DFT results

Within PET-OMat-S (machine-learned potential), EuZnSiSe4 (Ama2) (-1% (010) biaxial strain) is found to have an elastic strain energy of 1.077 meV/atom and an average in-plane normal stress (+ tensile, − compressive) of -0.637 GPa.

wurtzite cadmium telluride (under biaxial strain of -3% in the (0001) plane, other dimensions fixed) was studied in SevenNet-0 (machine-learned potential), where its elastic strain energy equals 16.96 meV/atom and its average in-plane normal stress (+ tensile, − compressive) equals -2.611 GPa.

orthorhombic platinum monogermanide (under biaxial strain of +2.25% in the (001) plane, other dimensions fixed) was studied in PET-OMat-S (machine-learned potential), where its elastic strain energy equals 16.21 meV/atom and its average in-plane normal stress (+ tensile, − compressive) equals 6.421 GPa.

Within vdW-DF-C09, Ruddlesden-Popper barium orthostannate (under biaxial strain of -3.6% in the (001) plane, other dimensions fixed) is found to have an elastic strain energy of 38.02 meV/atom and an average in-plane normal stress (+ tensile, − compressive) of -11.30 GPa.

Within DFT-PBEsol, ordered Mg0.5Zn0.5O (R-3m) (+1% axial strain in the [0001] direction) is found to have an elastic strain energy of 0.751 meV/atom and a uniaxial stress σ (positive in tension) of 2.750 GPa.

Ca2H3PO6 (P-62m) (+2.4% axial strain in the [0001] direction) was studied in DFT-PBEsol, where its elastic strain energy equals 1.557 meV/atom and its uniaxial stress σ (positive in tension) equals 2.359 GPa.

Within WC, α-lithium aluminum oxide (+0.5% (0001) biaxial strain) is found to have an elastic strain energy of 0.611 meV/atom and an average in-plane normal stress (+ tensile, − compressive) of 2.345 GPa.

YScAlN3 (P3m1) (-2.4% axial strain in the [1-100] direction) was studied in DFT (LDA), where its elastic strain energy equals 6.704 meV/atom and its uniaxial stress σ (positive in tension) equals -8.161 GPa.

Ti2NBr (P-6m2) (+1% (0001) biaxial strain) was studied in PET-OMat-S (machine-learned potential), where its elastic strain energy equals 2.787 meV/atom and its average in-plane normal stress (+ tensile, − compressive) equals 3.190 GPa.

ordered Sn0.5Ge0.5Te (R-3m) (shear strain of +6.75% between the [1-100] and [0001] directions) was studied in DFT-PBE, where its elastic strain energy equals 22.32 meV/atom and its shearing stress equals 3.522 GPa.

Within PBE+D3, GeSSe (P3m1) (+0.5% axial strain in the [1-100] direction) is found to have an elastic strain energy of 0.191 meV/atom and a uniaxial stress σ (positive in tension) of 0.578 GPa.

BiSb3SeTe5 (R3m) (+3% axial strain in the [1-100] direction) was studied in PBE+D3(BJ), where its elastic strain energy equals 4.379 meV/atom and its uniaxial stress σ (positive in tension) equals 1.510 GPa.

SnHf3O8 (P3m1) (under biaxial strain of +1.6% in the (0001) plane, other dimensions fixed) was studied in SevenNet-0 (machine-learned potential), where its elastic strain energy equals 8.066 meV/atom and its average in-plane normal stress (+ tensile, − compressive) equals 2.552 GPa.

Within PET-OMat-S (machine-learned potential), Zr6GaSn (P-6m2) (-2% (0001) biaxial strain) is found to have an elastic strain energy of 10.92 meV/atom and an average in-plane normal stress (+ tensile, − compressive) of -4.136 GPa.

HfSnS2Se2 (P3m1) (-1% biaxial strain in the (0001) plane) was studied in rev-vdW-DF2, where its elastic strain energy equals 2.262 meV/atom and its average in-plane normal stress (+ tensile, − compressive) equals -1.469 GPa.

Within rigid-ion Morse (force field), ordered ZnSn0.5Ge0.5O3 (R3) (+1.5% (10-10) biaxial strain) is found to have an elastic strain energy of 5.555 meV/atom and an average in-plane normal stress (+ tensile, − compressive) of 5.691 GPa.